Pt3AgB in No. 187 was studied in r²SCAN, where its closest Pt–B contact distance equals 2.15 Å and its distance between nearest silver atoms equals 2.80 Å. Within r²SCAN, SrCu3 in No. 59 is found to have a distance between nearest copper atoms of 2.44 Å and a closest Sr–Cu contact distance of 3.01 Å. K2DyBiS4 in No. 10 was studied in r2SCAN+rVV10, where its closest Dy–S contact distance equals 2.76 Å, its closest Bi–S contact distance equals 2.83 Å and its closest K–S contact distance equals 3.14 Å. Within r²SCAN, Na3Pu2ZrS6 in No. 12 is found to have a closest Zr–S contact distance of 2.63 Å, a closest Pu–S contact distance of 2.79 Å and a closest Na–S contact distance of 2.86 Å. Cs4SnO4 in No. 14 was studied in r2SCAN+rVV10, where its closest Sn–O contact distance equals 1.97 Å and its closest Cs–O contact distance equals 2.82 Å. Within r²SCAN, Na3U2PuN6 in No. 12 is found to have a closest U–N contact distance of 2.17 Å, a closest Pu–N contact distance of 2.33 Å and a closest Na–N contact distance of 2.59 Å. Within r²SCAN, Ca2MgRh4Ga3 in No. 115 is found to have a closest Rh–Ga contact distance of 2.45 Å, a closest Mg–Rh contact distance of 2.53 Å and a closest Ca–Rh contact distance of 3.19 Å. Within r²SCAN, La2Rh5B4 in Fmmm is found to have a closest Rh–B contact distance of 2.13 Å and a closest La–B contact distance of 3.05 Å.